DFT results

Compound	Space group	Theory	Birefringence	Refractive index
Ag2ZnGeS4	Pmn21	r2SCAN, of the electrons alone, at long wavelengths	0.110	2.515
Mg2InPN4	Pmn21	r2SCAN, of the electrons alone, at long wavelengths	0.181	2.166